Calculated properties

Kwant, on bands from HSE06 with spin-orbit coupling run on orthorhombic ordered MgSn0.5Si0.5N2 in Pmn2_1, orthorhombic, plane: (1 0 0), donors: 10, acceptors: 10, bias: 0.6, permittivity: 11.3 (remark: with a chosen permittivity of 11.3) finished: tunnelling current at a reverse bias of 0.6 V = -1.2 log₁₀ of A/cm²